Simulation summary

With r²SCAN+rVV10, we obtain for P63/mmc Ti (0001) deposited on P-6m2 WC (10-10), coincidence cell 4 a W_sep of 6.44 J/m², a minimum distance across the interface d_min of 1.94 Å and a CPD of -0.709 eV. Calculations on In(101) on PbWO4(001) (scheelite structure) with r²SCAN+rVV10 (remark: this method failed a lab check: a work of adhesion's change between two substrates) yield a W_sep of 0.410 J/m², a min(W_sep, 2γ_metal) of 0.405 J/m² and an angle of contact of 102 degrees. With r²SCAN+rVV10, we obtain for Cmcm SnSe (010) deposited on Fm-3m Rb2O (100) a W_sep of 0.371 J/m², a minimum distance across the interface d_min of 3.46 Å and a potential step due to the interface dipole of 2.45 eV. With r²SCAN+rVV10, we obtain for P-3m1 TiS2 (0001) deposited on R-3m B6O (0001), coincidence cell 2 a W_sep of 1.52 J/m², a minimum distance across the interface d_min of 1.86 Å and a potential step due to the interface dipole of 1.31 eV.